α-cristobalite SiO2(101) with 4.9 single silanols per nm², surface O atom (bonded to Si, and to Al of the adsorbate; 0.3 Å below the adsorbate-free surface's top heavy atom) beside the adsorbed product of the step O-AlMe(OiPr)* → O-AlHMe* + Me2C=O (earlier: AlMe2(OiPr) monomer binds at O-H and loses Me as CH4), coverage 0.61 per nm² / r²SCAN on r²SCAN+rVV10 geometries (remark: the product may have lower forms) / Bader charge of O (ground state) -1.63 e / Bader charge of O (with the core hole, counting its charge) -0.90 e
hydroxylated m-HfO<sub>2</sub>(-111) surface with terminal OH, bridging OH and H<sub>2</sub>O coverages of 2.3, 2.3 and 2.3 nm⁻², C atom (bonded to H and 2 C) of intact adsorbed acetylacetone (enol), θ = 0.76 nm⁻² / HSE06 ΔSCF on r²SCAN+rVV10 geometries (remark: not checked against measurements; at best metastable, as a reacted form is lower) / core-level C 1s binding-energy shift (relative to C bonded to H and 2 C in gaseous Hacac) 0.29 eV